Computed values

rhombohedral Y2Sc3N5 [R-3m], +1% biaxial strain in (0001), no Poisson relaxation
functional: DFT-LDA
avg. NN distance rNN: 2.295 Å
minimum distance from Y to its nearest neighbors: 2.369 Å
distance from yttrium to the furthest atom in its first coordination sphere: 2.370 Å

rhombohedral boron subphosphide (B6P) [R-3m]
functional: DFT (r2SCAN)
remark: without LO-TO splitting
maximum zone-center phonon frequency (no LO-TO splitting): 1064 1/cm

AlB2-type magnesium diboride [P6/mmm], at 9 GPa
functional: DFT (PBE)
in-plane ρλ product: 8.250 10⁻¹⁶ Ω m²
ρ0λ along c: 9.793 10⁻¹⁶ Ω m²

orthorhombic WCrO6 [Amm2]
functional: r2SCAN+rVV10
unit-cell parameter a: 7.080 Å
lattice parameter b: 5.473 Å
c-axis length: 5.542 Å
volumetric mass density: 5.132 g/cm3
avg. NN distance rNN: 1.713 Å